{"formula": "BaSrLaNbO6", "sg": "Cm", "xc": "mBJ", "remark": "doubtful", "m_h* (harmonic average over directions) [m₀]": 3.930}
{"formula": "Cs2La2TeSe3", "sg": "P3m1", "xc": "PBEsol+D3(BJ)", "m_h* (harmonic average over directions) [m₀]": 0.680}
{"formula": "Ca3V2O8", "sg": "C2/m", "case": "-1.5% [010] uniaxial strain", "xc": "HLE16", "remark": "doubtful", "m_h* (harmonic average over directions) [m₀]": 3.249}
{"formula": "Ba2TiSnO6", "sg": "P4/mmm", "xc": "HSE06", "remark": "doubtful", "m_h* (harmonic average over directions) [m₀]": 1.109}